First-principles data

Crystal	System	Method	Remark	Minimum adsorbate–substrate bond length d(Cl–Rh) [angstrom]	Distance from Cl to the farthest surface Rh atom bonded to it [angstrom]	z coordinate relative to the highest non-hydrogen atom of the slab without adsorbate [angstrom]
adsorbate-free Rh (111) facet	Cl atom (bonded to 3 Rh of the surface; one of 2 alike) of the adsorbed product of the step MoO2Cl* → MoO2* + Cl* (earlier: MoO2Cl2 dissociates at its bond to Cl), coverage = 1.01/nm2	r2SCAN+rVV10	the product may have lower forms	2.41	2.44	1.9